compound & space group & method & spread of the absorption onset energy E_onset between polarisations [eV] & high-frequency dielectric constant ε∞ in the independent-particle approximation & linear absorption coefficient at a wavelength of 589 nm [per μm] \\
\hline
Cu₃VO₄ & I4̄2m & r²SCAN+U with independent particles and r²SCAN+U's gap & 0.06 & 7.53 & 20.06 \\